Simulation summary

With DFT-PBEsol, we obtain for a neutral Te-on-Ga antisite in a sheet of GaTe (36-atom cell) a z_max − z_min of the atomic positions of 5.827 Å, a mean outward NN displacement Δr around the defect of 0.262 Å and a max. displacement of host atoms of 0.893 Å.